[HSEsol] AgCu4In (F-43m), neutral In-on-Cu antisite, 24-atom cell: D(E) averaged from about 0.4 eV below to about 0.4 eV above EF = 0.282 states/eV per atom